Formula  Symmetry  System  Method  Result
CoRhSrSi2  I-4m2, no. 119  substitutional tin on the silicon site, 1/10 substitution  vdW-DF3-opt2  density of states within about 0.4 eV of the Fermi level 0.465 states/eV per atom
Ru9WTa2  P4/mmm, no. 123  -  DFT-PBEsol  density of states within about 0.4 eV of the Fermi level 1.039 states/eV per atom
GeSi5C5Sn  Pm  Bi substituting for Sn, 1 in 4  DFT-HSE06  density of states within about 0.4 eV of the Fermi level 0.081 states/eV per atom
Co3Mn2Ge  P-3m1, no. 164  substitutional gallium on the germanium site, 1/6 substitution  DFT-PBEsol  density of states within about 0.4 eV of the Fermi level 0.540 states/eV per atom; spin polarisation near the Fermi level 78.52 %; net spin moment of the cell 53 μB; largest spin moment on one atom 2.858 μB